Simulation summary

formula	space group	theory	volume [Å³/atom]
Li2Cr2PaO7	Cm	r2SCAN+U	11
HoI2Br	C2/m	r2SCAN+rVV10	40
Ca2AlRhO6	P21/c	r2SCAN	11
CoSi3Y	#107	r2SCAN	15
Ba3CaPt	#221	r2SCAN	50
PdRhZnZr	#119	r2SCAN	16
Sc5ZnGa3	P63/mcm	r2SCAN	20
CrGa2O6V	#146	r2SCAN+U	10
BrCrI2	#12	r2SCAN+U+rVV10	32
F6NaPuRb	#163	r2SCAN+U	20
DyPmRb2Se4	#10	r2SCAN+rVV10	31
Ni2Cu3Ga	Cmcm	r2SCAN	11